Q: What does r2SCAN+rVV10 give for monoclinic Ba1 Pd1 Sc1 Te3 in P21/m, monoclinic?
A: The states at the Fermi level per eV per atom of its element (Ba 5d) is 0.097, the states at the Fermi level per eV per atom of its element (Pd 4d) is 0.64, the states at the Fermi level per eV per atom of its element (Sc 3d) is 0.12, the states at the Fermi level per eV per atom of its element (Te 5s) is 0.005 and the states at the Fermi level per eV per atom of its element (Te 5p) is 0.31.

Q: What does r2SCAN give for orthorhombic Cu1 Hf4 Mn3 in Pmmm, orthorhombic?
A: The states at the Fermi level per eV per atom of its element (Hf 5d) is 0.78, the states at the Fermi level per eV per atom of its element (Mn 3d) is 1.19 and the states at the Fermi level per eV per atom of its element (Cu 3d) is 0.12.